Calculated properties

BEEF-vdW + harmonic transition-state theory on rescaled rev-vdW-DF2 geometries and vibrations predicts that oxygen ingress at the Ni/Si-terminated (010) face of NiSi (axis setting b < a < c, 1.7 O atoms nm⁻², from the most stable adsorption site to that in the 0–2.15 Å depth window) (remark: not checked against measurements; a whole plane shifted sideways, so it may depend on the slab's size; a lower route may have been missed; rough, as the saddle is mainly a motion of other atoms) has a log10 of the rate constant in s⁻¹ (200 °C) of -24.4, a log10 of the rate constant in s⁻¹ (300 °C) of -17.9 and a log10 of the rate constant in s⁻¹ (400 °C) of -13.3. r²SCAN+rVV10 + harmonic transition-state theory on rescaled rev-vdW-DF2 geometries and vibrations gives inward transport of atomic nitrogen at the ScSi (010) facet terminated by scandium (axes c < a < b, the most weakly bound atom of an adsorbed layer of 10.3 N atoms/nm² (6 per cell), with the others left on the surface, from its most stable site up to 2.15 Å deep to that 2.15 to 4.3 Å deep) (remark: not checked against measurements) a log10 of the rate constant in s⁻¹ (200 °C) of -3.3, a log10 of the rate constant in s⁻¹ (300 °C) of -0.4 and a log10 of the rate constant in s⁻¹ (400 °C) of 1.6. r²SCAN+rVV10 + harmonic transition-state theory on rescaled rev-vdW-DF2 geometries and vibrations gives H out-diffusion at Si-terminated PtSi(011) (axes b < a < c, the most weakly bound atom of an adsorbed layer of 10.1 H atoms/nm² (8 per cell), with the others left on the surface, from its most stable site 2.37 to 4.73 Å deep to that up to 2.37 Å deep, no tunneling) (remark: not checked against measurements) a log10 of the rate constant in s⁻¹ (200 °C) of 9.9, a log10 of the rate constant in s⁻¹ (300 °C) of 10.4 and a log10 of the rate constant in s⁻¹ (400 °C) of 10.8. RPBE + harmonic transition-state theory on rescaled rev-vdW-DF2 geometries and vibrations predicts that outward diffusion of N at the Ru(10-11) surface (1.5 N atoms/nm², from its most stable site up to 2.15 Å deep to that on the surface) (remark: the same calculation in rev-vdW-DF2 missed its lab check) has a log10 of the rate constant in s⁻¹ (200 °C) of 11.8, a log10 of the rate constant in s⁻¹ (300 °C) of 12.0 and a log10 of the rate constant in s⁻¹ (400 °C) of 12.2.